First-principles data

When a Zn atom (bonded to 6 O; 3.37 Å from the defect) at interstitial H (charge +1; as a hydroxyl; nearest metals Ga at 2.4 Å, Zn at 2.5 Å, Zn at 2.6 Å, In at 2.9 Å and Zn at 2.9 Å) in non-crystalline InGaZnO₄ formed by cooling at 270 kelvin per picosecond is calculated with LAK on r²SCAN geometries (remark: such values missed their lab check; a learned potential made the glass; includes a lasting rearrangement of the glass), the ⁶⁷Zn C_Q is -12.2 MHz.